DFT results

r2SCAN predicts that an O atom (bonded to 1 In and 2 Ga; 3.01 Å from the defect) at an O vacancy holding one H (charge +1; as H on metal; the missing O was bonded to 2 In and 2 Zn; nearest metals Zn at 1.7 Å, Zn at 2.0 Å, In at 2.1 Å, In at 3.0 Å and In at 3.5 Å) in amorphous InGaZnO4 (cooled at 270 K/ps) (remark: such values missed their lab check; a learned potential made the glass) has a quadrupole coupling C_Q of ¹⁷O of 4.36 MHz and a field-gradient asymmetry η of 0.09.